First-principles data

CuAl3As2Se2 in #115; r2SCAN+D3(BJ)-ATM (remark: doubtful); mean electron effective mass 0.44 electron masses
Sc2InAlN4 in #10; mTASK; mean electron effective mass 0.52 electron masses